Q: What does r²SCAN+rVV10 give for a (001)-oriented polar orthorhombic HfO$_{2}$ film (space group Pca2_1) between two short-circuited RhAl(110) electrodes (8 cation planes thick, CsCl-type RhAl strained to fit the film, abrupt single-domain model, polarization counted from cubic fluorite, at the interface that the polarization points toward) (remark: not checked against measurements)?
A: The areal density of contacts from the film's O to the electrode's Al is 3.8 per nm², the shortest length of contacts from the film's O to the electrode's Al is 1.83 Å, the mean length of contacts from the film's O to the electrode's Al is 1.92 Å, the areal density of contacts from the film's O to the electrode's Rh is 2.5 per nm², the shortest length of contacts from the film's O to the electrode's Rh is 2.15 Å and the mean length of contacts from the film's O to the electrode's Rh is 2.20 Å.

Q: What does r²SCAN ΔSCF on r²SCAN+rVV10 geometries give for a C atom (bonded to 3 C and Hf; one of 2 alike) of intact adsorbed Hf(MeCp)2Me(OMe) on dried amorphous SiO2, with strained, exposed Si and 1.4 free OH per nm² (coverage 0.69 per nm²) (remark: its lab check passed, but had no case like this; one small patch, and a learned potential made the glass; the surface is metastable, as it has a lower form)?
A: The core-level C 1s binding energy (from the vacuum level of the adsorbate-free surface, calibrated to one measured line) is 289.75 eV.

Q: What does RPBE//rev-vdW-DF2 give for the reaction CH3NC(CH3)(O)NCH3* → CH3NC(CH3)O* + CH3N* on Ru(10-11) (remark: not checked against measurements)?
A: The reaction energy (each species adsorbed separately) is -1.51 eV.

Task: estimate the DFT (LDA) result for P42/nmc tetragonal Hf$_{0.5}$Zr$_{0.5}$O$_{2}$:(Nb,N), Nb on 12.5% of cation sites, N on 6.25% of anion sites (no applied stress, one SQS realization with cell contents Hf$_{14}$Zr$_{14}$Nb$_{4}$O$_{60}$N$_{4}$) (remark: not checked against measurements).
Answer: mean optical permittivity 5.83

Task: estimate the HSE06 at r²SCAN's lattice result for Bi on Si's site next to interstitial C in diamond cubic Si (Fd-3m) (charge +1, Cs symmetry, local vibrational mode: the highest of 3).
Answer: harmonic wavenumber (64-site cell, one k-point) 1023 cm-1

Q: What does ωB97M(2)//PBE0-D3(BJ) give for the gas-phase reaction Fe(C2H4)(CO)4 → Fe(C2H4)(CO)3 + CO (remark: this method missed its lab check; far from the other functionals; a ground state's spin is unsure)?
A: The bond dissociation enthalpy at 298 K is 259.6 kJ/mol.

Q: What does RPBE + defect scattering theory give for substitutional Cl (Cl_Si) in the off-centre configuration in HfSi (Pnma, orthorhombic) (remark: not checked against measurements; only the initial slope, as a whole at.% may add far less; spin-orbit coupling would change it)?
A: The residual resistivity in the dilute limit (averaged over directions) is 35.7 μΩ cm per at.%.

Task: estimate the RPBE on rescaled r²SCAN geometries result for a freestanding 1.45-nm-thick (111)-oriented thin film of Cu (Fm$\bar{3}$m, cubic) (conduction along [1$\bar{2}$1] at 300 K, 7 atomic planes thick) (remark: not checked against measurements).
Answer: ballistic conductance per width (Fermi level shifted by -0.2 eV) 19.7 G₀/nm, ballistic conductance per width (Fermi level shifted by -0.1 eV) 20.1 G₀/nm, ballistic conductance per width (Fermi level shifted by +0.1 eV) 20.6 G₀/nm and ballistic conductance per width (Fermi level shifted by +0.2 eV) 20.6 G₀/nm

Task: estimate the LAK on r²SCAN geometries result for an O atom (bonded to 1 In and 3 Zn at 1.89 to 2.29 Å) in a-InGaZnO$_{4}$ (quenched sample no. 3, free of defects) (remark: such values missed their lab check; a learned potential made the glass).
Answer: quadrupole coupling C_Q of ¹⁷O 1.42 MHz

Q: What does DFT-r2SCAN give for the C-O pair (C$_{Si}$–O$_{N}$) in beta-N$_{4}$Si$_{3}$ (charge -1, C1 symmetry, local vibrational mode: the highest of 2, mainly a stretch of N-C, in a phonon gap) (remark: its lab check passed, but had no case like this)?
A: The harmonic wavenumber is 821 cm-1, the harmonic wavenumber (¹³C in place of ¹²C at the defect's C) is 817 cm-1 and the harmonic wavenumber (¹⁵N in place of ¹⁴N at an N 1.54 Å from the defect's C) is 811 cm-1.

Q: What does PBEsol ΔSCF on r²SCAN+rVV10 geometries give for a C atom (bonded to F, and to 2 Si and Ni of the surface) of intact adsorbed CF on bare NiSi (010) substrate (Pnma axes, b < a, c) (areal coverage of 0.89 per square nanometer) (remark: its lab check passed, but had no case like this; the thin slab distorts; the surface is metastable, as it has a lower form; a bond of the surface opens)?
A: The core-level C 1s binding energy (from the Fermi level, calibrated to one measured line) is 284.52 eV.

Task: estimate the ωB97M-V//ωB97X-D3(BJ) result for the reactant complex of the gas-phase ligand exchange MoO2F2 + AlH3 → MoH(O)2F + AlH2F (singlet) (remark: not checked against measurements).
Answer: enthalpy at 298 K relative to the separated reactants -123.6 kJ/mol

Task: estimate the DLPNO-CCSD(T)/CBS//B3LYP-D4 plus ωB97M-V/SMD solvation result for Si-N scission by HF with H$_{3}$O⁺ (aqueous, H-rich nitride or polysilazane cluster model SiH$_{2}$(NH$_{2}$)-NHSiH$_{3}$) (explicit solvation by 3 extra waters, 1 molar etchant in preassociated form, associative channel) (remark: this method missed its lab check; probably overstates the barrier, as another protonated group would leave first; ωB97M-V's Si-N barriers are far below those from measured etch rates).
Answer: Gibbs energy barrier at 25 °C (largest rise from the reactants or any minimum reached first) 28.5 kJ/mol and log10 of the Eyring rate per bond in s⁻¹ (25 °C, 1 mol/L of preassociated etchant) 7.8

Task: estimate the DFT-r2SCAN result for Ag$_{i}$ migration in baddeleyite-type HfO$_{2}$ (path: the lowest for long-range travel within one plane, charge +2) (remark: not checked against measurements).
Answer: migration barrier 2.88 eV

Task: estimate the DFT-r2SCAN result for an O atom (bonded to 2 In and 2 Zn; to 2 In and 3 Zn without the defect; 2.79 Å from the defect) at an O vacancy holding one H (charge -1; as H on metal; the missing O was bonded to 2 In and 2 Zn; nearest metals Zn at 1.8 Å, In at 2.0 Å, In at 2.3 Å, Zn at 2.4 Å and Zn at 3.3 Å) in amorphous In-Zn oxide (In:Zn = 1:3) (remark: such values missed their lab check; a learned potential made the glass; it may ionize in a larger cell; metals trap two of the electrons, and in HSE06 such forms are almost never as stable as charge +1).
Answer: quadrupole coupling C_Q of ¹⁷O -2.10 MHz and field-gradient asymmetry η 0.82

Task: estimate the optB88-vdW//rev-vdW-DF2 result for atomic O adsorbed on Ir(111) precovered with 7.8 O per nm² (1.03 nm² cell) (remark: the same calculation in rev-vdW-DF2 missed its lab check on clean surfaces).
Answer: formation energy (against H2O(g) and H2(g)) 1.44 eV and change in adsorption energy from the clean surface (positive if weaker) 1.04 eV

Q: What does DFT-HSE06 give for nitrogen incorporated in place of oxygen in an amorphous Ga-Zn-O network (Ga-to-Zn ratio of 1 to 5) (4-fold O site, pre-defect Zn–O distances 1.93/1.95/1.95/2.02 Å) (remark: a learned potential made the glass; not checked against measurements, and a related check on crystals missed; one site in one model)?
A: The reaction energy of filling the O vacancy (negative if favourable) (from ½N2, charge 0 when empty and -1 when filled, Fermi level at the conduction band minimum) is -0.12 eV and the reaction energy of filling the O vacancy (negative if favourable) (from ½N2, charge +2 when empty and -1 when filled, Fermi level at the conduction band minimum) is -2.23 eV.

Task: estimate the detailed balance with unit sticking on r²SCAN+rVV10//rev-vdW-DF2 result for SiCl$_{3}$OC(CH$_{3}$)(CHC(CH$_{3}$)(O)) adsorbate on the Co/Si-terminated (110) surface of CoSi$_{2}$ (remark: the same calculation in rev-vdW-DF2 missed its lab check on binding energies; a lower, chelated state may have been missed).
Answer: log10 of the desorption rate constant in s⁻¹ (200 °C) -3.2, log10 of the desorption rate constant in s⁻¹ (300 °C) 0.8 and log10 of the desorption rate constant in s⁻¹ (400 °C) 3.6

Task: estimate the RPBE result for diffusion of the Sc vacancy along the coincidence interface of Al3Sc(111) with Ta-terminated WC-type TaN(0001) (commensurate 1:4 interface supercell, rotated 0°, TaN strained -1.6%/-1.6%) (remark: the same calculation in r2SCAN missed its lab check; an idealized interface).
Answer: migration barrier (along [10-1]) 3.03 eV, migration barrier (along [-12-1]) 3.03 eV, migration barrier in the easiest direction minus the bulk's -0.20 eV and migration barrier in the easiest direction minus the bulk's, plus the segregation energy 0.05 eV

Task: estimate the HSE06 on r²SCAN geometries result for an In atom (bonded to 6 O; to 5 O without the defect; 3.04 Å from the defect) at an O vacancy holding two H (charge +2; as one H on metal and a hydroxyl; the missing O was bonded to 1 In and 2 Ga; nearest metals In at 1.8 Å, Ga at 1.8 Å, Ga at 2.7 Å, Ga at 2.9 Å and Ga at 3.5 Å) in amorphous In-Ga-O with In:Ga = 3:1 (remark: such values missed their lab check, which had only other elements; a learned potential made the glass; the sign means little, as η is near 1).
Answer: quadrupole coupling C_Q of ¹¹⁵In 196 MHz

Task: estimate the DFT-HSE06 result for self-trapped holes (a peroxide at charge +2) in amorphous In-Ga-Zn oxide (In:Ga:Zn = 2:3:1) (on atoms within a few Å of an O site at the top of the valence band, originally bonded to Ga at 1.86 Å, Zn at 1.88 Å, In at 2.06 Å) (remark: a learned potential made the glass; not checked against measurements, and a related check on crystals missed; a single hole may be bound too weakly; one site in one model; includes a lasting rearrangement of the glass; a lower form of another sort isn't counted).
Answer: transition level below conduction band (+2/+1) 1.68 eV and transition level above valence band (+2/+1) 0.93 eV

Q: What does ωB97M-V/SMD//B3LYP-D4 with no outer waters give for the aqueous conversion of [Ti(C3H4O3)(OH)2(H2O)2] (distorted octahedral, singlet, ligand bound by 1 alcohol O and 1 carboxyl O) to [Ti(C3H4O3)(OH)2(H2O)] (trigonal bipyramidal, singlet, ligand bound by 1 alcohol O and 1 carboxyl O) (balanced by liquid water; ligand, in any protonation state: L-lactate) (remark: not checked against measurements)?
A: The standard Gibbs energy change at 25 °C is 7.3 kJ/mol.

Q: What does a mean-field microkinetic model on r²SCAN+rVV10//rev-vdW-DF2 (worse than guessing on published processes) give for thermal atomic layer deposition of RhSi from Rh(CH$_{2}$CHCH$_{2}$)(CO)$_{2}$ and then SiH$_{3}$CH$_{3}$ on the silicon-terminated RhSi(011) surface (MnP structure, b < a < c) (doses: 10 Pa for 2 s then 100 Pa for 10 s, with 5 s purges) (remark: this model missed its lab check; growth from the precursor alone may be false; the model has no sink for the precursor's carbon, so any that stays limits growth; self-limited growth, with solid C favoured)?
A: The net Rh growth per cycle (300 °C) is 3.8 atoms/nm² and the net Si growth per cycle (300 °C) is 5.0 atoms/nm².

Task: estimate the ωB97M-V/C-PCM//B3LYP-D4 result for the aqueous cleavage of the Si-O bond of Si(OH)-O at a corner of the prism Si6O9, on the edge between its two triangles, whose other corners bear H (a cluster model of SiO2) by HF (with 3 extra explicit water molecules and 1 M etchant, via an associative route) (remark: this method missed its lab check; the change with temperature is unreliable).
Answer: log10 of the Eyring rate per bond in s⁻¹ (80 °C, 1 mol/L of etchant) 1.8

Q: What does r²SCAN ΔSCF on r²SCAN+rVV10 geometries give for a B atom (in B2H5; bonded to 3 H and B, and to Ni and Al of the surface) of reacted B2H6 (split into B2H5 (on Al and Ni) and H (on Ni)) on pristine NiAl (110) facet (areal coverage of 1.08 per square nanometer) (remark: its lab check passed, but had no case like this; other products may be lower)?
A: The core-level B 1s binding energy (from the Fermi level, calibrated to one measured line) is 188.75 eV.

Task: estimate the r²SCAN-D4//ωB97X-D3(BJ) result for e + ZrH$_{3}$(SH) → H + ZrH$_{2}$(SH)+ + 2e (dissociative ionization, gas phase) (remark: not checked against measurements).
Answer: thermochemical threshold energy at 0 K 10.14 eV

Task: estimate the harmonic transition-state theory on rev-vdW-DF2 result for the reaction Al(acac)(CH3)2* → Al(acac)(CH3)* + CH3* on Al/Co-terminated CoAl(110) (acac: acetylacetonate) (remark: this method missed its lab check on barriers; the program warned about an electronic state).
Answer: log10 of the forward rate constant in s⁻¹ (200 °C) 10.7, log10 of the forward rate constant in s⁻¹ (300 °C) 11.3, log10 of the forward rate constant in s⁻¹ (400 °C) 11.6, log10 of the backward rate constant in s⁻¹ (300 °C, per site at unit coverages) 6.9 and log10 of the reaction probability per collision from the gas (300 °C) 0.0

Q: What does ωB97M-V//ωB97X-D3(BJ) give for gaseous TiCl3(NHMe) (name: trichloro(methylamido)titanium) (remark: not checked against measurements; unsure, as CCSD(T) disagrees)?
A: The anion vertical detachment energy is 2.78 eV.

Task: estimate the rev-vdW-DF2 result for CH2CHCHC adsorbed on W(110).
Answer: shortest bond from adsorbate C to surface W 2.03 Å, shortest bond from adsorbate H to surface W 2.02 Å, longest C-C bond length within the adsorbate 1.53 Å and longest C-H bond length within the adsorbate 1.16 Å

Task: estimate the DFT-HSE06 result for wurtzite ZnO alloyed with Be at 4.17% of the cation sites (unstressed single-domain crystal, disorder represented by a single Zn$_{46}$Be$_{2}$O$_{48}$ quasirandom cell) (remark: not checked against measurements).
Answer: piezoelectric constant e33 1.14 C/m², piezoelectric constant e31 -0.56 C/m², piezoelectric constant e15 -0.43 C/m² and piezoelectric constant e31,f of a clamped film -1.09 C/m²

Task: estimate the DFT-HSE06 result for O vacancy with 2 added H atoms near the amorphous SiO$_{2}$/amorphous InGaZnO$_{4}$ interface (2.2 Å into the a-InGaZnO$_{4}$ from interface 1) (remark: one site in one model; the passivant doesn't stay bonded at the defect).
Answer: net spin moment (charge state +3) 1 μB and largest Hirshfeld spin of one atom, on Ga (charge state +3) 0.34 μB

Task: estimate the DFT-PBEsol result for non-polar orthorhombic (Pbcn) HfO2 with Ce on 6.25% of the cation sites, with the dopants filling adjacent cation planes in turn, normal to the polar phase's b axis (Hf$_{30}$Ce$_{2}$O$_{64}$ periodic cell, no epitaxial constraint, relaxed lattice) (remark: not checked against measurements).
Answer: energy relative to the polar Pca21 phase 62.9 meV per formula unit